Relaxed structures from a DFT study of interstitial F near the interface of amorphous HfO2 on amorphous InGaZn4O7

They can include metastable forms and reference structures, such as a clean host or a free molecule. Learned potentials proposed many of the starting structures, and made any amorphous part.

A periodic cell (FGa11Hf40In11O157Zn44, charge +1), relaxed in r2SCAN:
264
Lattice="11 0 0 0 11 0 0 0 26.5684" pbc="T T T"
O 4.146 8.885 0.17
F 5.385 7.12 0.485
O 10.926 7.131 0.554
O 2.912 6.537 0.691
In 1.45 2.524 0.85
O 6.748 9.059 0.92
O 9.702 9.512 0.86
Zn 7.363 7.067 1.131
Zn 0.174 10.769 1.051
Zn 5.964 1.792 1.35
O 6.263 5.262 1.368
O 5.167 0.023 1.543
O 1.298 4.488 1.471
Zn 2.802 8.332 1.585
O 1.826 9.953 1.648
In 8.006 10.545 1.607
O 10.881 1.558 2.037
Zn 4.465 5.986 1.977
Zn 3.327 0.068 2.161
Zn 10.148 7.943 2.18
O 7.827 1.47 2.347
O 2.648 1.876 2.471
Zn 5.539 9.146 2.529
O 5.457 3.142 2.632
O 8.956 4.118 2.714
Ga 9.351 2.348 2.812
Zn 7 4.205 2.77
O 8.405 7.246 2.767
O 4.271 7.781 2.923
Zn 1.48 5.172 3.217
O 3.487 5.387 3.607
O 0.121 6.509 3.643
O 7.059 9.965 3.586
Zn 1.02 1.822 3.723
In 3.739 3.208 3.76
O 10.253 9.165 3.912
O 4.012 10.572 4.006
In 9.057 5.734 4.132
Zn 5.801 0.251 4.378
O 1.721 3.526 4.441
O 9.995 1.865 4.544
Zn 8.22 8.754 4.543
O 7.121 4.834 4.64
Ga 3.635 7.013 4.637
O 2.207 8.341 4.563
Zn 10.178 10.929 4.743
Ga 0.418 7.955 4.758
O 5.027 2.063 5.045
O 1.291 0.289 5.093
Ga 2.758 10.018 5.161
Zn 6.385 3.333 5.529
O 8.275 7.192 5.668
O 5.07 7.359 5.739
Zn 1.061 4.699 5.917
O 10.063 4.972 5.868
Zn 9.583 3.077 6.121
Zn 6.545 6.124 6.115
O 8.898 10.351 6.096
O 2.416 6.098 6.238
O 6.026 10.843 6.376
Ga 1.192 1.362 6.637
O 0.106 7.93 6.565
O 7.794 2.408 6.734
Zn 5.379 8.979 6.747
Zn 4.687 1.282 6.779
Ga 7.711 0.49 6.936
O 0.487 3.014 6.928
O 5.361 4.499 6.881
O 3.314 9.488 6.88
In 9.477 6.581 7.335
O 2.861 1.13 7.392
Zn 10.243 9.565 7.385
Zn 3.724 5.309 7.488
Zn 2.008 7.677 7.539
O 0.069 0.339 7.686
O 7.631 5.534 7.968
In 6.585 3.663 8.44
O 6.363 8.351 8.351
O 5.241 2.02 8.503
Ga 2.676 10.468 8.46
O 7.715 0.274 8.747
Zn 0.658 3.896 8.724
O 10.7 5.577 8.732
O 9.417 8.391 8.749
O 3.492 6.916 8.838
O 1.436 9.122 8.798
O 2.622 4.162 8.878
Zn 3.325 2.37 9.205
Ga 0.237 0.941 9.432
Zn 4.646 8.367 9.453
Zn 5.756 0.549 9.627
In 6.747 6.474 9.611
O 4.201 10.26 9.589
O 2.043 0.79 9.818
O 10.68 2.614 9.811
In 7.727 9.353 9.799
O 5.352 4.907 10.022
In 10.965 8.956 10.321
Zn 8.279 1.366 10.423
O 7.373 3.131 10.411
In 3.292 5.527 10.446
O 10.109 10.889 10.378
Ga 10.295 5.929 10.466
O 8.441 6.135 10.875
O 6.056 8.011 10.861
O 4.078 2.111 11.036
O 0.564 7.117 11.06
O 6.915 10.993 11.092
Zn 5.578 3.369 11.368
In 3.323 -0.001 11.519
O 8.953 8.874 11.499
Zn 8.422 4.285 11.638
O 10.422 4.565 11.723
Zn 10.772 2.64 11.77
O 1.584 9.801 11.909
O 2.291 4.604 12.07
O 3.716 6.903 12.09
Zn 2.072 7.965 12.177
Zn 9.418 10.641 12.242
O 9.085 1.612 12.287
Zn 2.745 2.68 12.393
Zn 8.303 7.398 12.548
Ga 5.168 7.962 12.578
O 4.709 9.757 12.58
Zn 6.381 10.794 12.938
O 1.02 1.833 12.967
Zn 0.564 5.458 13.071
O 5.142 4.028 13.162
O 6.549 7.035 13.416
O 3.699 0.952 13.451
O 8.18 4.118 13.559
Zn 3.484 5.139 13.607
Zn 1.046 10.881 13.686
O 6.536 1.63 13.771
O 1.387 7.127 13.774
Ga 8.269 2.286 13.855
O 9.552 6.673 13.876
O 10.211 9.986 13.873
Zn 6.482 5.096 13.977
Zn 10.743 8.136 14.321
O 7.16 9.596 14.273
O 2.951 3.22 14.385
O 10.933 4.28 14.634
Zn 4.075 10.273 14.589
Hf 4.805 2.253 14.674
O 4.513 8.219 14.709
O 2.182 9.736 14.871
Hf 1.136 2.704 14.983
O 9.315 1.536 15.171
Hf 9.282 5.27 15.341
O 3.107 5.768 15.432
Hf 2.573 7.724 15.416
Hf 8.737 10.341 15.358
Hf 6.506 7.85 15.521
O 0.976 0.868 15.599
O 7.264 5.902 15.61
O 4.758 0.694 16
O 5.102 3.772 16.034
O 8.464 8.357 16.103
O 8.201 3.769 16.227
O 0.636 7.966 16.151
O 7.53 0.477 16.532
O 10.232 10.021 16.624
O 1.839 3.321 16.808
Hf 1.299 10.283 16.859
O 5.374 6.571 17.01
O 5.866 9.112 16.995
Hf 3.392 4.644 17.117
O 9.818 6.036 17.126
Hf 8.736 2.074 17.208
O 2.892 8.777 17.183
Hf 6.602 4.718 17.373
Hf 10.077 8.044 17.452
Hf 5.839 0.078 17.651
O 1.935 0.7 18.08
O 10.25 3.525 18.065
Hf 4.468 7.935 18.177
O 10.146 1.042 18.303
O 7.237 2.845 18.316
O 2.972 6.228 18.319
Hf 0.907 2.312 18.513
O 4.886 4.265 18.503
O 0.305 9.395 18.643
O 7.681 5.791 18.743
O 8.735 8.643 18.921
O 4.707 9.893 18.945
O 7.483 0.261 19.002
O 5.086 1.493 19.207
O 2.308 3.795 19.231
Hf 9.558 5.109 19.189
O 0.287 6.845 19.344
Hf 9.351 10.592 19.556
O 5.651 7.475 19.819
Hf 4.185 3.23 20.095
Hf 1.847 5.665 20.087
Hf 7.197 1.975 20.287
Hf 7.66 7.701 20.333
O 8.636 3.622 20.372
Hf 1.051 8.749 20.361
O 0.618 1.996 20.52
O 2.374 10.299 20.528
Hf 4.329 10.967 20.537
O 2.751 7.571 20.611
O 10.936 4.668 20.749
O 8.965 1.102 20.85
O 8.967 6.392 20.966
O 5.893 3.37 21.122
O 10.871 10.331 21.056
O 3.308 1.657 21.178
O 3.588 5.021 21.184
O 8.368 9.494 21.283
O 6.151 0.501 21.425
Hf 9.993 2.726 21.566
Hf 4.679 7.378 21.633
Hf 1.561 0.687 21.812
O 4.655 9.457 21.903
O 10.955 7.979 22.077
O 6.672 8.052 22.215
O 1.413 5.944 22.32
O 5.857 5.871 22.418
Hf 10.239 5.886 22.469
O 7.868 2.529 22.687
Hf 9.848 9.835 22.826
Hf 6.494 10.083 22.765
O 10.841 1.161 22.945
O 1.795 3.334 23.025
Hf 6.548 4.077 22.967
O 1.669 9.718 22.99
O 10.322 3.922 23.203
Hf 3.025 4.762 23.164
O 3.596 7.209 23.343
O 8.3 5.463 23.492
Hf 1.561 7.707 23.459
O 4.645 3.477 23.607
O 8.251 10.838 23.593
O 2.339 1.012 23.769
O 8.829 8.23 23.779
Hf 7.084 7.054 24.058
O 5.72 0.539 24.237
Hf 0.572 2.49 24.468
O 10.985 6.72 24.497
Hf 7.792 1.511 24.646
O 5.898 8.788 24.617
O 10.796 9.639 24.721
Hf 4.018 1.922 24.823
Zn 9.163 4.134 24.901
O 2.518 5.715 24.913
O 7.212 3.538 24.977
O 5.547 5.893 24.968
Hf 1.831 10.433 24.969
O 9.57 2.094 25.118
O 2.217 8.422 25.252
Hf 3.984 7.201 25.509
O 2.406 2.909 25.609
Hf 9.828 8.088 25.636
O 0.011 4.108 25.741
O 3.639 0.082 25.765
O 8.124 7.03 25.917
O 0.827 0.865 26.059
Hf 5.55 10.252 26.072
Zn 5.915 4.381 26.203
O 7.252 0.497 26.364
O 5.098 2.596 26.356
Hf 1.104 5.678 26.411

A periodic cell (FGa11Hf40In11O157Zn44, charge +1), relaxed in r2SCAN:
264
Lattice="11 0 0 0 11 0 0 0 26.5684" pbc="T T T"
Zn 6.08 4.247 0.013
O 3.154 6.441 0.407
O 0.153 7.189 0.66
In 1.539 2.626 0.82
O 6.816 8.946 0.842
O 9.772 9.513 1.006
Zn 0.129 10.898 1.04
Zn 2.896 8.378 1.102
O 1.915 10.04 1.08
Zn 7.4 7.098 1.225
Zn 5.957 1.723 1.448
O 1.431 4.587 1.421
O 6.256 5.505 1.459
O 5.199 10.93 1.479
In 7.999 10.493 1.602
Zn 4.423 6.008 1.848
Zn 3.325 0.06 2.044
O 10.9 1.645 2.016
Zn 10.254 7.928 2.282
O 7.83 1.422 2.358
O 2.656 1.867 2.427
O 5.41 3.195 2.544
Zn 5.566 9.153 2.451
O 8.919 4.117 2.73
O 4.205 7.855 2.658
Ga 9.329 2.356 2.808
Zn 6.943 4.279 2.824
O 8.485 7.282 2.844
Zn 1.503 5.204 3.215
O 3.5 5.471 3.568
O 7.045 9.926 3.563
Zn 1.024 1.853 3.707
In 3.756 3.228 3.725
O 0.143 6.493 3.703
O 3.979 10.57 3.911
O 10.344 9.16 3.972
In 9.048 5.715 4.167
Zn 5.774 0.222 4.361
O 1.745 3.551 4.408
Ga 3.742 7.167 4.394
O 10 1.858 4.53
Zn 8.237 8.724 4.524
O 2.25 8.346 4.584
O 7.104 4.853 4.691
Zn 10.193 10.929 4.744
Ga 0.472 7.92 4.834
O 5.013 2.06 5.03
O 1.318 0.315 5.079
Ga 2.782 10.049 5.152
Zn 6.354 3.341 5.543
O 5.102 7.439 5.579
O 8.264 7.197 5.705
Zn 1.015 4.654 5.931
O 10.025 4.937 5.887
Zn 9.556 3.044 6.12
Zn 6.51 6.151 6.112
O 8.891 10.365 6.082
O 6.026 10.846 6.342
O 2.26 6.021 6.423
Ga 1.195 1.34 6.647
O 0.076 7.92 6.612
O 7.774 2.4 6.741
Zn 5.372 8.981 6.737
Zn 4.674 1.27 6.769
Ga 7.694 0.486 6.929
O 0.452 2.972 6.931
O 5.35 4.526 6.902
O 3.389 9.591 6.854
In 9.457 6.554 7.349
O 2.856 1.164 7.423
Zn 10.186 9.553 7.374
Zn 3.675 5.248 7.481
O 0.105 0.28 7.699
Zn 1.89 7.518 7.677
O 7.636 5.507 7.995
O 6.345 8.32 8.332
In 6.588 3.647 8.442
O 5.254 2.003 8.495
Ga 2.693 10.444 8.452
O 7.711 0.243 8.74
Zn 0.662 3.881 8.722
O 10.712 5.571 8.738
O 9.406 8.384 8.766
O 1.491 9.067 8.826
O 2.618 4.12 8.921
O 3.513 6.878 8.88
Zn 3.329 2.333 9.209
Ga 0.252 0.92 9.437
Zn 4.642 8.351 9.447
Zn 5.771 0.538 9.629
In 6.74 6.452 9.617
O 4.22 10.247 9.592
O 2.051 0.745 9.83
O 10.7 2.592 9.823
In 7.716 9.331 9.806
O 5.376 4.869 10.051
In 10.966 8.953 10.313
Zn 8.312 1.331 10.424
O 7.397 3.091 10.414
O 10.109 10.886 10.389
In 3.323 5.482 10.461
Ga 10.3 5.912 10.472
O 8.446 6.11 10.882
O 6.072 8.002 10.858
O 4.089 2.08 11.039
O 0.567 7.111 11.044
O 6.935 10.98 11.102
Zn 5.603 3.317 11.368
O 8.963 8.866 11.51
In 3.34 10.977 11.52
Zn 8.439 4.251 11.632
O 10.438 4.545 11.728
Zn 10.798 2.618 11.784
O 1.593 9.787 11.912
O 2.308 4.576 12.086
O 3.738 6.877 12.114
Zn 2.084 7.943 12.134
O 9.114 1.591 12.309
Zn 9.425 10.617 12.269
Zn 2.764 2.654 12.414
Zn 8.313 7.379 12.534
Ga 5.184 7.958 12.58
O 4.734 9.751 12.582
O 1.034 1.827 13.013
Zn 6.415 10.769 12.952
Zn 0.596 5.427 13.065
O 5.168 4 13.16
O 6.567 7.04 13.421
O 3.729 0.958 13.455
O 8.198 4.094 13.562
Zn 3.522 5.134 13.585
O 1.39 7.118 13.736
Zn 1.043 10.885 13.69
O 6.563 1.604 13.787
Ga 8.293 2.26 13.868
O 9.553 6.661 13.867
O 10.222 9.978 13.911
Zn 6.5 5.097 13.952
Zn 10.746 8.116 14.312
O 7.191 9.604 14.327
O 2.982 3.224 14.427
O 10.96 4.267 14.645
Zn 4.09 10.276 14.587
Hf 4.83 2.243 14.664
O 4.547 8.235 14.716
O 2.183 9.757 14.853
Hf 1.175 2.71 15.031
O 9.303 1.509 15.212
Hf 9.287 5.251 15.31
O 3.143 5.783 15.399
Hf 2.583 7.732 15.35
Hf 8.78 10.3 15.438
Hf 6.536 7.856 15.538
O 7.269 5.896 15.598
O 0.982 0.89 15.67
O 4.782 0.704 16.015
O 5.147 3.785 16.023
O 0.654 7.902 16.117
O 8.202 3.761 16.229
O 8.492 8.335 16.159
O 7.589 0.416 16.659
O 10.304 9.976 16.691
O 1.884 3.327 16.871
Hf 1.347 10.258 16.873
O 5.383 6.564 17.012
O 5.895 9.104 17.047
Hf 3.419 4.669 17.073
O 9.802 5.993 17.096
O 2.914 8.77 17.107
Hf 8.764 2.073 17.224
Hf 6.599 4.71 17.331
Hf 10.177 7.986 17.501
Hf 5.82 0.077 17.672
O 10.278 3.461 18.039
O 1.924 0.662 18.154
Hf 4.446 7.952 18.154
O 7.251 2.853 18.323
O 2.964 6.218 18.31
O 10.062 0.983 18.424
O 4.884 4.279 18.483
Hf 0.916 2.276 18.567
O 0.552 9.222 18.631
O 7.697 5.856 18.718
O 4.573 9.961 18.901
O 8.829 8.653 18.98
Hf 9.615 5.096 19.141
O 7.338 0.256 19.154
O 5.057 1.539 19.228
O 0.215 6.661 19.191
O 2.294 3.784 19.338
Hf 9.184 10.616 19.686
O 5.54 7.542 19.802
Hf 1.818 5.698 20.048
Hf 4.185 3.239 20.076
Hf 7.61 7.497 20.131
Hf 7.158 2.075 20.323
O 8.651 3.627 20.385
Hf 1.076 8.873 20.457
O 0.586 1.956 20.55
O 2.696 7.573 20.608
Hf 4.367 10.972 20.569
O 10.947 4.621 20.742
O 9.078 6.384 20.846
O 2.414 10.328 20.787
O 8.856 1.142 20.989
O 5.882 3.531 21.099
O 10.746 10.329 21.078
O 3.338 1.696 21.201
O 3.638 5.109 21.28
O 8.09 9.426 21.407
O 6.054 0.708 21.528
O 6.486 5.946 21.505
Hf 10.009 2.744 21.582
Hf 4.644 7.23 21.672
O 5.015 9.344 21.724
Hf 1.601 0.818 21.961
O 6.81 7.281 22.085
O 10.913 7.955 22.087
O 1.392 5.915 22.3
Hf 10.221 5.888 22.397
Hf 6.637 10.217 22.688
O 7.714 2.688 22.8
O 1.639 3.095 22.862
O 10.804 1.166 23.026
Hf 6.494 4.267 22.957
Hf 9.972 9.95 23.017
Hf 2.869 4.541 23.116
O 1.317 9.794 23.124
O 10.252 3.963 23.216
O 3.484 7.825 23.227
O 8.276 5.603 23.466
Hf 1.492 7.719 23.461
O 8.335 0.02 23.605
O 4.613 3.472 23.558
O 5.285 6.141 23.636
O 2.468 0.907 23.837
O 8.877 8.375 23.961
O 5.756 0.623 24.258
Hf 7.297 7.172 24.355
O 6.157 8.918 24.359
Hf 0.458 2.531 24.538
O 2.518 5.815 24.641
O 10.992 6.759 24.574
Hf 7.718 1.635 24.69
Hf 4.082 1.913 24.843
Zn 9.137 4.29 24.952
O 10.738 9.829 24.982
O 7.158 3.804 25.052
Hf 4.053 7.208 25.129
O 9.494 2.232 25.191
Hf 1.861 10.444 25.17
O 2.109 8.379 25.314
O 2.426 3.059 25.463
O 0.038 4.215 25.729
O 3.72 0.12 25.829
Hf 9.987 8.151 25.805
F 5.895 6.543 25.877
Hf 5.606 10.232 26.012
O 0.842 1.036 26.061
O 8.389 6.941 26.072
Hf 1.223 5.752 26.328
O 7.316 0.451 26.351
O 5.161 2.563 26.386
O 4.422 8.663 26.421

A periodic cell (FGa11Hf40In11O157Zn44, charge +1), relaxed in r2SCAN:
264
Lattice="11 0 0 0 11 0 0 0 26.5684" pbc="T T T"
F 4.335 8.656 0.297
O 0.022 7.147 0.566
O 2.962 6.574 0.704
O 9.686 9.49 0.846
In 1.399 2.496 0.874
O 6.666 8.987 1.008
Zn 7.354 7.141 1.091
Zn 0.153 10.753 1.053
O 6.174 5.576 1.292
Zn 5.922 1.864 1.459
O 1.315 4.478 1.483
O 5.154 0.044 1.555
O 1.838 9.919 1.579
In 7.98 10.494 1.624
Zn 2.674 8.26 1.735
O 10.82 1.548 2.037
Zn 4.436 5.998 2.002
Zn 3.3 0.058 2.175
Zn 10.152 7.921 2.174
O 7.774 1.432 2.349
O 2.6 1.851 2.488
O 5.388 3.3 2.598
O 8.897 4.126 2.686
Zn 6.927 4.417 2.696
Zn 5.531 9.123 2.681
Ga 9.275 2.359 2.803
O 8.418 7.263 2.769
O 4.228 7.773 2.924
Zn 1.449 5.169 3.235
O 3.435 5.407 3.617
O 0.112 6.524 3.639
O 7.06 9.976 3.622
Zn 0.967 1.841 3.728
In 3.716 3.215 3.74
O 10.257 9.19 3.902
O 4.032 10.534 3.996
In 9.04 5.733 4.125
Zn 5.806 0.29 4.389
O 1.702 3.527 4.446
O 9.963 1.881 4.531
O 2.188 8.354 4.532
Zn 8.241 8.757 4.546
O 7.09 4.905 4.625
Ga 3.595 6.995 4.678
Zn 10.166 10.947 4.738
Ga 0.399 7.97 4.761
O 5.024 2.069 5.025
O 1.292 0.299 5.086
Ga 2.754 10.023 5.156
Zn 6.367 3.378 5.464
O 8.291 7.211 5.677
O 5.061 7.385 5.722
Zn 1.055 4.704 5.922
O 10.06 4.978 5.858
Zn 9.571 3.087 6.117
Zn 6.539 6.155 6.113
O 8.898 10.37 6.096
O 2.415 6.111 6.237
O 6.019 10.857 6.379
Ga 1.196 1.368 6.633
O 0.112 7.943 6.568
O 7.775 2.427 6.715
Zn 5.375 8.996 6.743
Zn 4.689 1.316 6.77
Ga 7.705 0.508 6.929
O 0.477 3.015 6.924
O 5.351 4.503 6.868
O 3.3 9.489 6.871
In 9.477 6.588 7.333
O 2.864 1.136 7.385
Zn 10.233 9.575 7.384
Zn 3.725 5.309 7.494
Zn 2.003 7.686 7.551
O 0.081 0.338 7.682
O 7.631 5.54 7.957
O 6.362 8.354 8.339
In 6.59 3.664 8.408
O 5.241 2.029 8.499
Ga 2.677 10.476 8.455
O 7.72 0.283 8.739
Zn 0.654 3.895 8.722
O 10.707 5.584 8.723
O 9.418 8.395 8.745
O 3.489 6.919 8.832
O 1.443 9.127 8.808
O 2.617 4.165 8.871
Zn 3.326 2.375 9.202
Ga 0.242 0.941 9.428
Zn 4.649 8.369 9.444
Zn 5.757 0.556 9.618
In 6.748 6.472 9.602
O 4.204 10.263 9.578
O 2.047 0.795 9.814
O 10.677 2.612 9.804
In 7.725 9.357 9.789
O 5.349 4.91 10.009
In 10.966 8.956 10.32
Zn 8.279 1.372 10.409
O 7.375 3.137 10.391
In 3.293 5.528 10.443
O 10.114 10.888 10.37
Ga 10.301 5.93 10.458
O 6.061 8.01 10.848
O 8.447 6.135 10.863
O 4.084 2.109 11.027
O 0.568 7.118 11.058
O 6.916 10.995 11.081
Zn 5.581 3.371 11.347
O 8.954 8.877 11.491
In 3.333 10.998 11.513
Zn 8.428 4.281 11.619
O 10.428 4.563 11.712
Zn 10.778 2.64 11.763
O 1.593 9.801 11.907
O 2.292 4.604 12.064
O 3.723 6.899 12.083
Zn 2.082 7.965 12.171
Zn 9.423 10.644 12.23
O 9.088 1.612 12.271
Zn 2.747 2.679 12.382
Zn 8.314 7.394 12.535
Ga 5.177 7.958 12.566
O 4.713 9.748 12.572
Zn 6.383 10.788 12.925
O 1.023 1.831 12.96
O 5.145 4.02 13.149
Zn 0.568 5.458 13.062
O 3.704 0.949 13.441
O 6.561 7.029 13.399
O 8.188 4.114 13.543
Zn 3.487 5.131 13.601
Zn 1.06 10.875 13.676
O 6.544 1.622 13.762
Ga 8.273 2.283 13.839
O 1.402 7.123 13.77
O 9.57 6.662 13.856
O 10.225 9.979 13.854
Zn 6.488 5.09 13.953
Zn 10.756 8.13 14.309
O 7.159 9.592 14.263
O 2.955 3.219 14.381
O 10.939 4.272 14.627
Zn 4.089 10.267 14.583
Hf 4.807 2.238 14.655
O 4.526 8.203 14.701
O 2.197 9.733 14.876
Hf 1.144 2.698 14.974
O 9.32 1.524 15.148
Hf 9.287 5.265 15.325
Hf 8.747 10.33 15.333
O 3.115 5.76 15.43
Hf 2.59 7.719 15.411
Hf 6.512 7.836 15.506
O 0.981 0.86 15.589
O 7.266 5.886 15.593
O 4.779 0.681 15.99
O 5.1 3.758 16.022
O 0.65 7.966 16.145
O 8.484 8.336 16.058
O 8.213 3.756 16.21
O 7.558 0.454 16.536
O 10.237 10.014 16.604
O 1.845 3.309 16.808
Hf 1.301 10.274 16.843
O 5.388 6.554 17.01
O 5.886 9.089 16.987
Hf 3.401 4.625 17.1
O 9.827 6.025 17.113
Hf 8.759 2.063 17.185
O 2.906 8.751 17.191
Hf 6.609 4.692 17.352
Hf 10.074 8.034 17.424
Hf 5.861 0.053 17.631
O 1.94 0.686 18.069
O 10.259 3.515 18.055
Hf 4.483 7.909 18.184
O 10.154 1.035 18.297
O 7.252 2.804 18.298
O 2.996 6.211 18.323
Hf 0.913 2.296 18.512
O 4.896 4.244 18.489
O 0.273 9.392 18.642
O 7.686 5.739 18.719
O 8.701 8.616 18.859
O 4.728 9.867 18.926
O 7.481 0.216 19.016
O 5.096 1.48 19.187
O 2.316 3.787 19.234
Hf 9.554 5.085 19.174
O 0.316 6.841 19.341
Hf 9.371 10.56 19.538
O 5.665 7.441 19.86
Hf 4.191 3.222 20.078
Hf 1.866 5.671 20.068
Hf 7.208 1.936 20.269
Hf 7.686 7.729 20.338
Hf 1.067 8.755 20.345
O 8.635 3.592 20.369
O 0.623 1.988 20.52
O 2.374 10.313 20.488
Hf 4.317 10.969 20.487
O 2.769 7.569 20.617
O 10.931 4.659 20.742
O 8.971 1.067 20.846
O 8.966 6.387 20.952
O 5.905 3.354 21.113
O 10.901 10.338 21.059
O 3.313 1.659 21.163
O 3.623 5.016 21.176
O 8.471 9.421 21.221
O 6.124 0.501 21.442
Hf 9.996 2.701 21.564
Hf 4.7 7.382 21.663
Hf 1.575 0.681 21.82
O 4.608 9.446 21.839
O 10.977 7.984 22.049
O 1.408 5.939 22.31
O 6.654 8.111 22.294
Hf 10.269 5.862 22.435
O 5.867 5.881 22.597
O 7.887 2.499 22.7
Hf 9.809 9.844 22.797
O 10.848 1.149 22.949
Hf 6.559 4.022 22.946
Hf 6.311 10.147 22.867
O 1.796 3.314 23.024
O 1.741 9.735 22.969
Hf 3.013 4.749 23.132
O 10.332 3.903 23.199
O 3.526 7.097 23.321
Hf 1.54 7.749 23.423
O 8.341 5.434 23.464
O 8.196 10.837 23.531
O 4.652 3.511 23.655
O 2.359 1.024 23.788
O 8.918 8.175 23.755
Hf 7.204 6.999 24.035
O 5.678 0.591 24.295
Hf 0.562 2.483 24.467
O 0.061 6.706 24.509
O 5.091 8.932 24.466
Hf 7.807 1.505 24.646
O 10.842 9.617 24.673
O 6.533 8.976 24.833
Hf 4.006 1.96 24.906
Zn 9.161 4.137 24.912
O 7.19 3.568 24.972
O 2.585 5.601 24.976
Hf 1.851 10.454 24.974
O 9.567 2.077 25.121
O 5.634 6.211 25.248
O 2.277 8.453 25.23
Hf 3.89 7.151 25.454
O 2.366 2.903 25.65
Hf 9.9 8.073 25.634
O 10.983 4.108 25.754
O 3.623 0.095 25.854
O 8.243 6.978 25.919
O 0.804 0.848 26.063
Zn 5.94 4.435 26.248
Hf 5.535 10.329 26.203
O 7.27 0.441 26.355
O 5.11 2.642 26.4
Hf 1.114 5.629 26.416
